According to r2SCAN+rVV10, USCl$_3$ in Imma, no. 74 has a mean atoms-in-molecules (AIM) basin volume for U of 18.1 Å3, a mean atoms-in-molecules (AIM) basin volume for S of 31.1 Å3 and a mean atoms-in-molecules (AIM) basin volume for Cl of 31.0 Å3.